compound	symmetry	system	theory	bulk resistivity × MFP, c direction [10⁻¹⁶ Ω m²]
HfCdZn	P4/nmm	on the lattice of HfAgZn	DFT (PBEsol)	20.27